{"compound": "the Si vacancy on Sc/Si-terminated CrB-type ScSi(001)", "system": "ideal cut", "method": "r2SCAN + transition-state theory with r2SCAN vibrations", "remark": "this method missed its lab check on pure metals' adatoms; may include the magnetism of the slab's underside; uses lower magnetic states in which it wasn't relaxed", "log10 of the defect's own diffusion coefficient in cm²/s at 300 °C (along [100])": -14.3, "log10 of the surface mass-transport diffusivity δD in cm³/s at 100 °C (along [100], stoichiometric crystal)": -39.9, "log10 of the surface mass-transport diffusivity δD in cm³/s at 300 °C (along [100], stoichiometric crystal)": -29.4, "log10 of the surface mass-transport diffusivity δD in cm³/s at 400 °C (along [100], stoichiometric crystal)": -26.5}
{"compound": "TiN", "space_group": "Fm-3m", "system": "I bound to the Ti vacancy, I next to 6 N and 4 Ti", "method": "r2SCAN meta-GGA", "remark": "rough, from a coarse k-mesh", "relaxation volume [Å³]": 16.6}
{"compound": "clean (0001) facet of Ru", "system": "reaction RuO4 → RuO3* + O* at a full inhibitor layer of HCOOH (bound by HCOOH → CHO2* + ½ H2; 7.6 per nm²), less one molecule per cell,, 1.57 nm² cell", "method": "r2SCAN+rVV10", "remark": "its electronic state is in doubt; the inhibitors move aside, over an unknown barrier", "Bader charge of the reacting O atom at the transition state [e]": -0.92}
{"compound": "a-InGaZnO4 (cooling rate 270 K/ps)", "system": "In atom (neighbours O at 2.07, 2.12, 2.16 and 2.28 Å; H at 1.92 Å; nearest metal Ga at 3.11 Å; 1.92 Å from the defect) at an O vacancy holding one H (charge +1; as H on metal; the missing O was bonded to 2 In and 2 Zn; nearest metals In at 1.9 Å, In at 2.4 Å, Zn at 2.8 Å, Zn at 2.8 Å and Zn at 3.0 Å)", "method": "HSE06 ΔSCF on r2SCAN geometries", "remark": "not checked against measurements; a learned potential made the glass; without the cell's charged background, about 0.2 eV higher per unit of positive charge", "core-level In 3d binding-energy shift (relative to its element's mean in the defect-free film) [eV]": 0.42}
{"compound": "isolated Mg⁰–Te⁰ atom pair", "system": "lowest electronic state found, relative to the separate atoms", "method": "scalar-relativistic PBE0", "remark": "not checked against measurements", "interaction energy (0.2 Å apart) [eV]": 11001.3, "interaction energy (0.25 Å apart) [eV]": 6784.1, "interaction energy (0.3 Å apart) [eV]": 4513.1, "interaction energy (0.35 Å apart) [eV]": 3147.9, "interaction energy (0.45 Å apart) [eV]": 1610.8, "interaction energy (0.5 Å apart) [eV]": 1191.2}
{"compound": "gas-phase dissociative electron attachment e⁻ + Ru(CO)3(tBu-dad) → Ru(CO)3 + tBu-dad⁻", "system": "tBu-dad: 1,4-di-tert-butyl-1,4-diazabutadiene", "method": "PBE0-D3(BJ)//ωB97X-D3(BJ)", "remark": "not checked against measurements", "thermochemical threshold energy at 0 K [eV]": 2.45}
{"compound": "ordered Hf0.5Zr0.5O2", "space_group": "Pc", "system": "Al-H pair (Al_Zr–H_i), polar orthorhombic phase, Hf and Zr in alternate (001) planes, charge -2, C1 symmetry, local vibrational mode: the 2nd highest of 3", "method": "r2SCAN meta-GGA", "harmonic wavenumber [cm-1]": 1163, "harmonic wavenumber (96-site cell, one k-point) [cm-1]": 1165, "harmonic wavenumber (D in place of the defect's H) [cm-1]": 862}
{"compound": "Si(100)-(2×1), with one H on each dimer atom", "system": "etch step (*Ge)(*Si)(*SiH)SiF + HF(g) → (*Ge)(*SiH)SiF2 + *SiH (HF breaking the Si-Si back bond; Ge in place of one of the site's Si neighbours), 1.18 nm² cell", "method": "r2SCAN+rVV10", "remark": "this method missed its lab check on barriers", "activation barrier (from the adsorbed state) [eV]": 1.56, "transition-state energy (relative to the separated reactants) [eV]": 1.18, "reverse barrier [eV]": 2.08}
{"compound": "the gas-phase reaction Cu(nacnac)(C2H4) → Cu(nacnac) + C2H4", "system": "nacnac: N,N'-dimethyl-2,4-pentanediiminato", "method": "ωB97M-V//PBE0-D3(BJ)", "remark": "this method missed its lab check", "bond dissociation enthalpy at 298 K [kJ/mol]": 126.5, "Gibbs energy of reaction at 298 K and 1 bar [kJ/mol]": 77, "Gibbs energy of reaction at 500 K and 1 bar [kJ/mol]": 42, "Gibbs energy of reaction at 700 K and 1 bar [kJ/mol]": 9}
{"compound": "the gas-phase reaction ZrCl3(NMe2) → ZrHCl3 + MeN=CH2", "method": "CCSD(T)//PBE0-D3(BJ)", "remark": "not checked against measurements; the saddle lies below the separated products", "activation enthalpy at 298 K (one step) [kJ/mol]": 185.2}
{"compound": "O interstitial in an electrode/dielectric/electrode stack of (001)-oriented monoclinic HfO2 between Ti3AlC(001)", "system": "4.1 Å inside the electrode from interface 1, 7.5×10¹³ per cm²", "method": "HSE06 hybrid DFT", "remark": "one site in one model; run without spin; not checked against measurements", "formation energy at the electrode's Fermi level (against O2 molecules) [eV]": -3.99}
{"compound": "aqueous HF/acetic acid etch step that breaks the Si-O bond of the SiO2 model cluster Si(OSiH3)(OH)2-OSiH3", "system": "3 further explicit waters, etchant at 1 mol/L, its parts already together, associative path", "method": "ωB97M-V/C-PCM//B3LYP-D4", "remark": "this method missed its lab check", "Gibbs energy barrier at 25 °C (largest rise from the reactants or any minimum reached first) [kJ/mol]": 64.1, "log10 of the Eyring rate per bond in s⁻¹ (25 °C, 1 mol/L of preassociated etchant)": 1.6}
{"compound": "CH2(ads) on Si0.5Ge0.5(100)-(2×1)-H, with two H per dimer, one on each atom", "system": "coverage 0.82 per nm², intact", "method": "r2SCAN+rVV10", "remark": "one random arrangement of the alloy; at best metastable, as a reacted form is lower in r2SCAN+rVV10; a bond of the surface opens", "net Bader charge on the adsorbate [e]": -1.03, "vacuum level shift on adsorption [eV]": -0.12, "magnitude of the adsorbate's Hirshfeld spin moment [μB]": 0.00}
{"compound": "ZrO2:Si (Pca2₁, Si on 6.25% of cation sites)", "system": "(001) film at -3% biaxial strain, one quasi-random Zr30Si2O64 cell", "method": "r2SCAN+rVV10", "remark": "not checked against measurements", "lattice constant a [Å]": 5.147, "lattice constant b [Å]": 4.897, "lattice constant c [Å]": 5.167}
{"compound": "Cu", "space_group": "Fm-3m", "system": "(111) cleavage with Be replacing Cu atoms at the fracture plane, 4.52 Be per nm² or 1 per 4 primitive cells of the plane, neutral cell, cut between atomic planes 2.06 Å apart", "method": "PBEsol on rescaled r2SCAN geometries", "remark": "the same calculation in r2SCAN missed its lab check", "change in the relaxed work of separation per Be atom (its segregation energy from the crystal to the new surface, negative if it embrittles) [eV]": 0.12, "relative change in the relaxed work of separation (from the pure crystal's) [%]": 2.6}
{"compound": "the transition state of the gas-phase silylation WCl5 + SiHCl3 → W(SiCl3)Cl4 + HCl", "system": "doublet path", "method": "ωB97X-V", "H-Cl distance (forming bond) [Å]": 1.53, "H-Cl Mayer bond order (forming bond)": 0.47}